Simulation summary

Nb₂VSi₂ (#127), neutral niobium vacancy defect, 30-atom cell, from the pure elements / r2SCAN+SOC / formation enthalpy 2.92 eV
USbTe (#129), neutral antimony vacancy defect, 24-atom cell / PBEsol+SOC (remark: doubtful) / M_tot per cell 16.79 μB
Sr₄RhAg (#15), (001) slab, 11.5 Å film / HSE06 hybrid DFT (remark: doubtful: it includes the strain energy of another functional's geometry) / surface energy γ 0.49 J/m²
MgZnGa6 (P4/mmm), Si substituting for Ga (next to 8 Ga, 2 Mg and 2 Zn), 1 in 24 / r2SCAN meta-GGA / ΔE_sub 0.71 eV
In2PAs (Cm) / SevenNet-l3i5 (machine-learned potential) / formation energy per atom -0.24 eV/atom
RuIrPd (#156), (112̄0) slab, 6.8 Å film / HSE06 hybrid DFT (remark: doubtful: it includes the strain energy of another functional's geometry) / surface energy γ 2.67 J/m²
Au₃Ag (#65), neutral silver self-interstitial, 32-atom cell, Au-rich / MACE-MPA-0 (machine-learned potential) / formation enthalpy 3.42 eV
AsTeS₂ (#1), substitutional iodine impurity at the sulfur site (site 1 of 4), 12.5% I / r2SCAN+D3(BJ) / computed occupied-unoccupied gap 0.000 eV
In₅P₃S₃ (#25) / PET-OMat-S (machine-learned potential) / compression modulus 35 GPa
Mg2La3In (P4/mmm) / HISS / density of electronic states g(E) within roughly 0.2 eV on either side of the Fermi level 0.956 states/eV per atom
ordered YSc₁.₅In₁.₅N₄ (#115), substitutional oxygen impurity at the nitrogen site (next to 2 In, 2 Sc and 2 Y), 1 in 16 / GGA-PBEsol / computed occupied-unoccupied gap 0.000 eV
ZrV₃C₄ (#166), (112̄0) slab, 7.5 Å film / r2SCAN meta-GGA / workfunction 3.72 eV
ordered HgS₀.₅Te₀.₅ (#115) / GGA-PBEsol / computed occupied-unoccupied gap 0.000 eV
Co2HfSi2 (I4/mmm), Ge substituting for Co, 1 in 10 / r2SCAN+rVV10 / ΔE_sub 2.61 eV
Mn₂Zn₅Ga (#55), neutral hydrogen interstitial, 32-atom cell, from the pure elements / DFT-LDA (remark: doubtful: it includes the strain energy of another functional's geometry) / formation enthalpy 0.08 eV
MoCr₄ (#87), (100) slab, 12.9 Å film / PET-OMat-S (machine-learned potential) / surface energy γ 3.12 J/m²
Zr₅Co₂Ga (#140), substitutional zinc impurity at the gallium site, 1 in 4 / PET-OMat-S (machine-learned potential) / ΔE_sub 0.75 eV
Ga6P2As3Sb (Cm), (010) surface, 6.0 Å film / r2SCAN meta-GGA / surface energy γ 0.69 J/m²
YbCuSb (#194), neutral ytterbium vacancy defect, 24-atom cell / HSE12s (remark: doubtful) / density of electronic states g(E) within roughly 0.4 eV on either side of the Fermi level 0.293 states/eV per atom
Pd₈SbSe₂ (#12) / HSE06 hybrid DFT / computed bandgap energy 0.00 eV
1T-PtS2 (P-3m1) / rVV10 / computed max. energy gap near EF 0.309 eV / computed occupied-unoccupied gap 0.309 eV; vs observed: band gap 0.95 eV
B2 RuAl (Pm-3m) / v2-sregTM (remark: doubtful) / power reflection coefficient at 589 nm 44.37 % / index of refraction at 589 nm 1.104 / optical constant k at λ = 589 nm 1.874
half-Heusler NiMnSb (#216) / r2SCAN meta-GGA / a 5.892 Å; vs observed: a = 5.93 Å (half-Heusler)
GdNiBi (F-43m), neutral Ni-on-Bi antisite, 24-atom cell / GGA-PBEsol (remark: doubtful) / M_tot per cell 56.93 μB
Cd5Se3Te2 (R3m), (010) surface, 8.8 Å film / r2SCAN meta-GGA / ionization energy 5.78 eV
niobium hemicarbide (Nb₂C) (#62) / HISS / density of electronic states g(E) within roughly 0.4 eV on either side of the Fermi level 0.187 states/eV per atom
YbAuIn₂ (#63), (001) slab, 11.3 Å film / MS-PBEl (remark: doubtful) / density of electronic states g(E) within roughly 0.2 eV on either side of the Fermi level 0.567 states/eV per atom
VW₃ (#225), neutral tungsten vacancy defect (next to 8 W), 32-atom cell / OFR2 / density of electronic states g(E) within roughly 0.4 eV on either side of the Fermi level 0.591 states/eV per atom
ZnN₆ (#5), substitutional magnesium impurity at the zinc site, 1 in 6 / r2SCAN+D3(BJ)-ATM / ΔE_sub -2.19 eV
Rh₂PdZn₃ (#123) / HSE06 hybrid DFT / density of electronic states g(E) within roughly 0.4 eV on either side of the Fermi level 0.296 states/eV per atom
Sr2YCu3O6 (P4/mmm), (101) surface, 10.7 Å film / r2SCAN+D3(BJ)-ATM / computed bandgap energy 0.00 eV
BiSb3S2Se4 (Pm) / DD-r2SCANH / computed bandgap energy 0.88 eV